{"compound": "WCl6 adsorbed on Cl-terminated Si(100)-(2×1) with one Cl per dimer atom", "system": "undissociated, 0.85 molecules/nm²", "method": "ωB97M-V//r2SCAN+rVV10", "remark": "not checked against measurements", "adsorption energy E_ads (negative = exothermic) [eV]": -0.40}
{"compound": "Ru(EtCp)(dmpd) adsorbed on Ru(0001) precovered with 1.3 dmpd per nm²", "system": "1.59 nm² cell, dmpd: 2,4-dimethylpentadienyl", "method": "optB88-vdW//rev-vdW-DF2", "remark": "the same calculation in rev-vdW-DF2 missed its lab check on clean surfaces", "E_ads (negative if bound) [eV]": -1.37}
{"compound": "TiCl4 adsorbed on fluorinated anatase TiO2(101), with 5.2 terminal F and 5.2 bridging F per nm²", "system": "coverage 0.86 per nm², intact", "method": "RPA@PBEsol//r2SCAN+rVV10", "remark": "not checked against measurements", "adsorption energy E_ads (negative = exothermic) [eV]": -0.33}
{"compound": "AlH3(N(CH3)3) adsorbed on Al/Co-terminated CoAl(110)", "method": "rev-vdW-DF2", "remark": "this method missed its lab check", "E_ads (negative if bound) [eV]": -3.44, "E_f (vs. Al(s), CH4(g), NH3(g), H2(g)) [eV]": -0.84}